Computed values

AlB2-type zirconium diboride was studied in r2SCAN, where its ρλ figure of merit for c-axis transport equals 24.06 10⁻¹⁶ Ω m². LaY2Cu in No. 99 was studied in PBEsol, where its formation enthalpy equals -0.04 eV atom⁻¹. ScGaAl2N4 in No. 65 (+2% biaxial strain in the (100) plane) was studied in r2SCAN, where its strain-induced change in total energy equals 12.83 meV/atom and its mean in-plane normal stress in the tension-positive convention equals 10.94 GPa. CSi3 in No. 10 was studied in PBEsol, where its mean atomic volume equals 14.7 A^3/atom. Within PET-OMat-S (machine-learned potential), ZrCoAs in No. 216 (-2.4% biaxial strain in the (001) plane) (remark: without LO-TO splitting) is found to have a maximum zone-center phonon frequency (no LO-TO splitting) of 264 1/cm. Within MACE-MPA-0+D3(BJ) (machine-learned potential), HfSnPt2Se8 in No. 10 (-1.2% uniaxial strain along [100]) is found to have a strain-induced change in total energy of 0.722 meV/atom and a σ_uniaxial (tensile > 0) of -0.835 GPa. hexagonal molybdenum phosphide (+0.75% shear strain between [11-20] and [1-100]) was studied in HSE06, where its density of states N(E) averaged over approximately E_F ± 0.2 eV equals 0.290 states/eV per atom, its average v_F equals 7.842 10⁵ m/s, its strain-induced change in total energy equals 0.327 meV/atom and its shear stress σ_s equals 0.995 GPa. Within HSE06+D3(BJ), aluminum monotelluride in No. 225 is found to have a calculated bandgap of 0.00 eV.